Computed values

Formula & Space group & Theory & Remark & Energy of mixing from WMoSn and WReSn in the I4/mmm structure [meV/atom] \\
\hline
W4Re3MoSn4 & Amm2 & HSE06 & doubtful: it includes the strain energy of another functional's geometry & -6.024 \\